At the r²SCANh level, C16 O48 Si1 Ti7 [P-1, No. 2] shows a volumetric mass density of 2.73 g/cm³.

Experimentally, PbTiO3 (P4mm) has a formation enthalpy of -1145.2 kJ/mol, or -2.3738 eV/atom (tetragonal, 298 K). According to HSEsol, tetragonal lead titanate [P4mm, No. 99] has a formation energy per atom of -2.45 eV atom⁻¹.

At the r2SCAN meta-GGA level, Mn10 Sb3 Si3 [P-62m, No. 189] shows a net spin moment of 1.90 μB/atom.

At the r2SCAN meta-GGA level, La27 Pt17 Rh1 [P1, No. 1] shows an atomic volume of 27.9 Å³/atom.

According to HSEsol, K8NaAg7Bi8Cl40 [C2] has a formation energy per atom of -1.25 eV atom⁻¹.

According to r2SCAN meta-GGA, Cu2 Si2 Y1 [I4/mmm, No. 139] has a net spin moment of 0.00 μB/atom.

At the HSE06 hybrid DFT level, O6 Sn1 Ti2 [P42/mnm, No. 136] shows a calculated min. direct gap of 3.28 eV.

According to r2SCAN meta-GGA, a (201)-oriented surface of Bi1 Pt1 Sb1 [P213, No. 198] has an electron work function of 4.54 eV.

According to r2SCAN meta-GGA, a (10-14)-oriented surface of N2 Sc1 Zr1 [R-3m, No. 166] has a γ_surf of 1.48 J/m2.

At the r²SCAN+rVV10 level, a (130)-oriented surface of N1 Ti2 Zn1 [Cmcm, No. 63] shows a γ_surf of 2.30 J/m2.

According to r²SCAN+rVV10, Mg24 Mn1 Te32 Zn7 [P-43m, No. 215] has an atomic volume of 32.1 Å³/atom.

At the r2SCAN meta-GGA level, ordered Cd0.2Zn0.8Se [I-4m2, No. 119] shows a high-frequency dielectric constant ε∞ (r2SCAN) of 6.45.